We ran r²SCAN on wulfenite (lead molybdate) and found that its mode-averaged longitudinal polar-optical phonon energy is 37 meV.